compound	case	theory	remark	result
a Si vacancy with added 3 H near the interface of pseudomorphic Si0.75Ge0.25 on Si(001)	3.4 Å into the Si from interface 1	HSE06 hybrid DFT	one site in one model; one charge is only metastable; this method missed its lab check	transition level above valence band of Si0.75Ge0.25 (+1/0) -0.08 eV
interstitial H near the interface of HfO2/SiO2 on Si0.75Ge0.25(001) strained to Si	0.3 Å into the amorphous SiO2 from interface 4, the lower (001) face of Si0.75Ge0.25 against SiO2, bonded to 1 O at charge +1, bonded to 1 Si at charge -1	r2SCAN meta-GGA	one site in one model; one charge is only metastable; not converged with the cell's size; its depth differs with its charge; the same calculation in HSE06 missed its lab check	transition level above valence band of Si0.75Ge0.25 (+1/-1) -0.12 eV
vacant Si site near the interface between a SiO2 overlayer and Si0.75Ge0.25(110) constrained to the in-plane lattice of Si	8.7 Å deep in Si0.75Ge0.25 from interface 1, site coordinated by 3 Ge and 1 Si	TASK	one site in one model; one charge is only metastable; not converged with the cell's size; the same calculation in HSE06 missed its lab check	transition level above valence band of Si0.75Ge0.25 (+2/+1) -0.55 eV; transition level above valence band of Si0.75Ge0.25 (+1/0) -0.35 eV